DFT results

Li$_2$RaGeSe$_4$ (I$\bar{4}$2m) was studied in HSE06, where its E$_f$ equals -1.27 eV/atom.
Within PBEsol, a neutral lanthanum vacancy defect (VLa) (site 3 of 3) in La$_4$Sb$_3$O$_4$ (C2) (33-atom supercell, elemental reference states) is found to have a defect formation energy of 6.35 eV.
Within r2SCAN, gallium incorporated on the indium sublattice (GaIn) (next to 1 In and 11 Pd) in Pd$_{13}$In$_3$ (Amm2) (substitution level 1/6) is found to have a density of states within about 0.4 eV of the Fermi energy of 0.755 states/eV per atom.
Within PET-MAD-S 1.6 (machine-learned potential), a neutral tin antisite on the silicon site (SnSi) (site 5 of 5) in SnSi$_{11}$ (C222) (supercell size: 24 atoms, chemical potential limit: Sn-rich) is found to have a defect formation energy of 0.69 eV.
Within r²SCAN+D3(BJ), W$_2$V$_2$S$_2$Te$_5$Se (Cm) is found to have a crystal density of 7.516 g/cm^3, a mean nearest-neighbour (NN) spacing of 2.501 Å, a cell length a of 11.88 Å, a b-axis lattice constant of 6.837 Å, a lattice parameter c of 8.025 Å and an angle between the a and c axes of the conventional cell of 122.0 deg.
Within PBEsol+DMFT, copper incorporated on the ruthenium sublattice ($\mathrm{Cu_{Ru}}$) in Nb$_4$VRu (P4/mmm) (substitution level 1/4) is found to have a highest long-lived on-site d-electron moment in the paramagnetic (PM) phase of 0.336 μB and a largest instantaneous d-electron local moment of 1.883 μB.
Within SevenNet-l3i5+D3(BJ) (machine-learned potential), orthorhombic La4OSSe4 (Amm2, #38) is found to have a V/N of 25.7 A^3/atom.
the (100) MgNb$_2$Ir$_2$ surface (P4/mbm) (film 3.8 angstroms in thickness) was studied in r2SCAN, where its density of states within about 0.2 eV of the Fermi energy equals 1.363 states/eV per atom.
Sulfur incorporated on the oxygen sublattice (SO) in ReOCl$_4$ (I4) (substitution level 1/5) was studied in r²SCAN+rVV10, where its total spin magnetic moment of the cell equals 5 μB and its maximum local spin moment equals 0.606 μB.
Within PBEsol, silver incorporated on the tin sublattice (AgSn) in NiAs-type PtSn (P6$_3$/mmc) (substitution level 1/16) is found to have a density of states within about 0.4 eV of the Fermi energy of 0.363 states/eV per atom.
Within PBEsol, monoclinic HgMg2SeSTe (Cm) is found to have a V/N of 27.7 A^3/atom.
A neutral Se interstitial in BiSb5Se3Te6 (P3m1) (45-atom cell, from the pure elements) was studied in MS-B86bl (remark: doubtful: it includes the strain energy of another functional's geometry), where its defect formation energy equals 1.14 eV.
Nb$_2$RuCo$_3$ (P6$_3$/mmc) was studied in r2SCAN, where its total magnetic moment per atom equals 0.76 μ_B/atom.
Within MS0, phosphorus incorporated on the nitrogen sublattice (PN) in rock-salt CeN (6.25% P substitution) is found to have a density of states within about 0.4 eV of the Fermi energy of 1.123 states/eV per atom.
Cadmium incorporated on the gold sublattice (CdAu) in AuZnGe (F$\bar{4}$3m) (substitution level 1/8) was studied in r²SCAN+rVV10 (remark: doubtful: it includes the strain energy of another functional's geometry), where its energy of substitution equals 0.92 eV.
monoclinic Ga2SSeTe (Cc, #9) was studied in r2SCAN, where its Debye temperature derived from elastic moduli equals 233.9 K.
Within r²SCAN+rVV10, calcium incorporated on the tungsten sublattice (CaW) in BaWO$_4$ (C2/c) (substitution level 1/4) is found to have a total spin magnetic moment of the cell of 4 μB and a maximum local spin moment of 0.885 μB.
Within LDA, MgScS2 (R-3m) is found to have a density of states within about 0.2 eV of the Fermi energy of 0.446 states/eV per atom and a ⟨v$_F$⟩ of 4.379 10⁵ m/s.
Within r2SCAN, a neutral nickel antisite on the gallium site (NiGa) in Sc$_2$NiGa (P4/mmm) (32-atom supercell, elemental reference states) is found to have a defect formation energy of 0.54 eV.
Within SevenNet-0 (machine-learned potential), gallium incorporated on the aluminum sublattice (GaAl) in Ni$_2$Cu$_3$Al$_3$ (P$\bar{6}$2m) (substitution level 1/9) is found to have an energy of substitution of 0.47 eV.
the (11$\bar{2}$0) LaIrNi$_2$ surface (R3m) (film 8.4 angstroms in thickness) was studied in LDA, where its E$_{vac}$ − E$_F$ equals 3.97 eV.
A sheet of BSe (R3m) (1 layer) was studied in TASK, where its ionization potential (IP) equals 5.73 eV.
Ta$_5$VNi$_2$ (P$\bar{4}$m2) was studied in HSE12s, where its calculated bandgap equals 0.00 eV.
Within PET-MAD-S 1.6 (machine-learned potential), the (110) TiW$_4$ surface (I4/m) (film 14.9 angstroms in thickness) is found to have a specific surface energy of 4.06 J m-2.
Within r2SCAN, the (100) surface of SrMg4Ga2 (Cmmm) (4.5 Å film) is found to have a mean nearest-neighbour (NN) spacing of 2.711 Å, an extent of the slab's atomic coordinates along the surface normal of 3.003 Å and a minimum interatomic distance of 2.496 Å.
Within r2SCAN, NiCu$_2$Sn$_4$ (C2/m) is found to have a cell length a of 12.37 Å, a b-axis lattice constant of 4.142 Å, a lattice parameter c of 5.359 Å, a crystal density of 8.275 g/cm^3, a mean nearest-neighbour (NN) spacing of 2.585 Å and an angle between the a and c axes of the conventional cell of 105.1 deg.
A (100) film of VTaC2 (about 13 Å thick, with W for the outermost V) was studied in PBEsol, where its E$_{vac}$ − E$_F$ equals 4.13 eV.
Within r2SCAN, a neutral magnesium antisite on the iron site (MgFe) in Mg$_2$FeGa$_3$ (P6$_3$/mmc) (36-atom supercell, elemental reference states) is found to have a defect formation energy of 0.38 eV.
Within HSE06, a neutral indium antisite on the tantalum site (InTa) in BaInTaO$_5$ (C2/c) (32-atom supercell) is found to have a mean outward NN displacement Δr around the defect of 0.147 Å and a displacement d$_{max}$ of the most displaced host atom of 0.401 Å.
Within r²SCAN-L, InAu$_2$Sb (P$\bar{6}$m2) is found to have a density of states within about 0.4 eV of the Fermi energy of 0.366 states/eV per atom.
A neutral aluminum antisite on the platinum site (AlPt) in PtNiAl$_2$ (I$\bar{4}$m2) (36-atom supercell, elemental reference states) was studied in PBEsol, where its defect formation energy equals 1.65 eV.
Na$_2$LiRhH$_6$ (Fm$\bar{3}$m) was studied in LDA, where its isotropic aggregate V$_P$ equals 5.639 km/s, its polycrystalline shear wave velocity equals 3.494 km/s and its Debye temperature derived from elastic moduli equals 553.8 K.